DFT results

Crystal & Space group & System & Method & Remark & Result \\
\hline
clean Mo(110) surface & - & reaction C2H3O* → CH3* + CO* at a full inhibitor layer of acetic acid (bound by AcOH → C2H3O* + O* + ½ H2; 3.9 per nm²), 1.54 nm² cell & r2SCAN+rVV10 & this method missed its lab check on layers' densities and losses; the products may lie far above their lowest places & reaction energy (to the adsorbed products) 0.98 eV \\
Co on the Sc site at the Σ5 (210)[001] symmetric tilt grain boundary of L1_2 Al$_3$Sc & - & 0.89 solute atoms per nm² & r²SCAN & not checked against measurements & segregation energy from the same sort of site in bulk Al3Sc (negative if bound) (most stable site) -1.09 eV \\
a-SiO$_2$ with 4.1 surface OH sites per nm² & - & band of the symmetric C-H stretch of CH3 bonded to N (2 modes per cell) at the reacting site after the step O-H* + SiMe3(NMe2) → O-SiMe2(NMe2)* + CH4, 1.5 nm² cell & GGA-PBEsol & not checked against measurements; one small patch, and a learned potential made the glass; the product may have lower forms & infrared intensity (per cell, field normal to the surface) 10 km/mol \\
gas-phase dissociation Hf(OMe)4(AsH3) → Hf(OMe)4 + AsH3 & - & - & r2SCAN-D4//ωB97X-D3(BJ) & not checked against measurements & bond dissociation energy at 0 K 0.07 eV \\
carbon at a coherent Σ3 (111)[1$\bar{1}$0] twin boundary in face-centered cubic copper & - & interstitial, 3.01 solute atoms per nm² & PBEsol + Landauer transport & the same calculation in r2SCAN missed its lab check on pure metals' clean boundaries; the solute hardly binds there; the solute's site lies off the boundary plane & specific resistance added to the clean boundary's 0.35 fΩ m²; specific resistance 0.379 fΩ m²; mean electron reflection probability 29.7 %; Landauer conductance per area 0.7828 ×10¹⁵ S/m² \\
cubic W & Im$\bar{3}$m & under a constant hydrostatic pressure of 8 GPa, in shear on (112) along [-1-11], other stresses relaxed, stress and strain counted from the hydrostatic state & r²SCAN & - & strain normal to the plane (at 1.4% shear strain) 0.0 %; strain normal to the plane (at 3.5% shear strain) 0.0 %; strain normal to the plane (at 7% shear strain) 0.2 %; strain normal to the plane (at 10.5% shear strain) 0.5 %; strain normal to the plane (at 14% shear strain) 1.0 %; strain normal to the plane (at 17.5% shear strain) 1.5 % \\
thermal atomic layer deposition of ruthenium on Ru(10$\bar{1}$5) from ruthenium acetylacetonate (Ru(acac)3) and O$_3$ & - & doses: 10 Pa for 2 s then 100 Pa for 10 s, with 5 s purges, acac: acetylacetonate & a mean-field microkinetic model on r2SCAN+rVV10//rev-vdW-DF2 (worse than guessing on published processes) & this model missed its lab check; every site acts as a step edge in the model; the precursor already loosens a ligand as it lands; the model has no sink for the precursor's carbon, so any that stays limits growth; saturation is unsure, as dense layers rebuild the surface & lowest temperature of the ALD window (scanned from 50 to 400 °C) 150 °C \\
amorphous Si3N4 with 4.3 NH2 and 4.3 NH per nm² & - & F atom (bonded to Hf; accepting an H bond from N; F-Hf 1.98 Å; one of 3 alike) of intact adsorbed HfF4, coverage 0.86 per nm² & HSE06 ΔSCF on r2SCAN+rVV10 geometries & its lab check passed, but had no case like this; one small patch, and a learned potential made the glass; the surface is metastable, as it has a lower form & core-level F 1s binding energy (from the vacuum level of the adsorbate-free surface, calibrated to one measured line) 688.32 eV \\
amorphous InGaZnO$_4$ quenched at 3 K/ps & - & In atom (bonded to 6 O; to 5 O without the defect; 2.67 Å from the defect) at interstitial H (charge -1; as a hydroxyl; nearest metals Ga at 2.4 Å, Zn at 2.6 Å, Ga at 2.6 Å, In at 2.7 Å and In at 2.9 Å) & LAK on r2SCAN geometries & such values missed their lab check, which had only other elements; a learned potential made the glass; metals trap two of the electrons, and in HSE06 such forms are almost never as stable as charge +1; includes a lasting rearrangement of the glass & quadrupole coupling C_Q of ¹¹⁵In -157 MHz \\
baddeleyite-type HfO$_2$ & - & gold on the hafnium site (Au$_{\mathrm{Hf}}$), charge +1, atom: O with 3 Hf at 2.06 to 2.12 Å, 2.8 Å from the defect & PBEsol ΔSCF on r2SCAN geometries & such values missed their lab check & core-level O 1s binding-energy shift (relative to the same site in the perfect crystal) -0.50 eV; core-level O 1s binding-energy shift (relative to the mean over O's sites in the perfect crystal) -0.26 eV \\
a bilayer of H-MoSTe (S-Mo-Te from the bottom) on MoSe2 midway between AbA BcB and AbA CaC stacking & - & sites lettered from the bottom, anions in capitals, strained to a common lattice & optB86b-vdW & not checked against measurements; sensitive to the choice of valence shells & energy relative to AbA BcB stacking 22.45 meV per unit cell; interlayer spacing between the facing atomic planes 3.159 Å \\
isolated neutral Ar–Nb atom pair & - & lowest electronic state found, spin-unrestricted & scalar-relativistic CCSD(T) & unlike r2SCAN's & net number of unpaired spins (0.5 Å apart) 1; net number of unpaired spins (1.2 Å apart) 1; net number of unpaired spins (1.4 Å apart) 3; net number of unpaired spins (1.5 Å apart) 3; net number of unpaired spins (1.6 Å apart) 3 \\
wz-ZnO with Hf and compensating vacancies on 4.17% and 4.17% of the cation lattice sites, respectively & - & stress-free, one quasi-random Zn44Hf2O48 cell, single domain & r2SCAN+rVV10 & - & clamped-ion piezoelectric constant e33 -0.60 C/m²; internal-strain part of the piezoelectric constant e33 1.84 C/m²; clamped-ion elastic constant C33 306 GPa \\
gaseous Ru(tfac)2 & - & tfac: trifluoroacetylacetonato & PBE0-D3(BJ) & - & Ru-O distance (centre to ligand) 1.997 Å; intrinsic atomic orbital charge on the central Ru 1.02 e; Bader charge on the central Ru 1.30 e \\
L12 Al3Lu & Pm-3m & - & PBEsol + Boltzmann transport with electron-phonon scattering & the same calculation in r2SCAN missed its lab check & phonon-limited resistivity at 295 K 7.38 μΩ cm; electron mean free path at 295 K, as ρλ over the phonon-limited resistivity 17.1 nm \\
the reaction WOCl2* → WCl2* + O* on Si-terminated tetragonal WSi2(112) & - & - & harmonic transition-state theory on rev-vdW-DF2 & this method missed its lab check on barriers & log10 of the forward rate constant in s⁻¹ (200 °C) 6.6; log10 of the forward rate constant in s⁻¹ (300 °C) 7.7; log10 of the forward rate constant in s⁻¹ (400 °C) 8.4 \\